| Crystal | Space group | Theory | Result |
|---|---|---|---|
| CaOsB | P4/nmm, No. 129 | linear response in PBEsol | electron-phonon coupling constant λ 0.41 |
| MgAlB | F-43m, No. 216 | r²SCAN | LSPR quality factor −ε′/ε″ (λ = 250 nm) 0.80; R at 250 nm 69 %; luminous transmittance in daylight (10 nm film) 55 %; ΔR between polarizations at 250 nm 0 points |